First-principles data

formula	symmetry	case	functional	result
MnS2	Pnnm, #58	under uniaxial strain of +0.75% in the [100] direction	DFT (PBEsol)	longest distance from S to its first shell of neighbours 2.336 Å; mean transverse strain -0.191 %
Sr2SnS4	Ama2, #40	biaxial ε∥ = -2.4%, (010) plane	DFT (PBEsol)	longest distance from S to its first shell of neighbours 2.431 Å; strain normal to the (010) plane 2.146 %
W3MoS6Se2	Imm2, #44	biaxial ε∥ = +1%, (010) plane	PBE+D3(BJ)	longest distance from S to its first shell of neighbours 2.419 Å; strain normal to the (010) plane -0.334 %
TiSO5	Pnma, #62	-	DFT (PBE)	longest distance from S to its first shell of neighbours 1.489 Å